Calculated properties

DFT-r2SCAN run on PtNiGe2 (P21/m), (010) surface, 3.6 Å film finished: γ_surf = 1.05 J/m2
EAM (force field) run on (101)-oriented tetragonal AlPd2Pt surface (I4/mcm), film 4.4 angstroms in thickness (remark: doubtful) finished: γ_surf = 1.57 J/m2
DFT-HSE06 run on (010)-oriented orthorhombic YB2C surface (Pbam), film 10.2 angstroms in thickness (remark: doubtful: it includes the strain energy of another functional's geometry) finished: γ_surf = 2.91 J/m2
DFT-r2SCAN run on AgInSn2 (P4/mmm), (110) surface, 11.7 Å film finished: γ_surf = 0.39 J/m2